* amorphous SiCN:H dielectric whose H atomic fraction is 39% (represented by Si36N22C28H54), reaction Si-C + H2 → Si-H + H-C of one molecule with one Si-C bond, at one 1.92 Å bond picked as typical, with the attacked Si bonded to 2 N and 2 C, and the leaving C to 4 Si at angles of 98°, 106° and 108° to the bond, in the product: r2SCAN+rVV10 (remark: the glass is a bond-switching model) Bader charge on Si at the site of attack 2.91 e, Bader charge q(C) of the leaving atom -2.04 e, Bader charge of the molecule-derived attacking H -0.68 e, Bader charge on the transferred H atom 0.03 e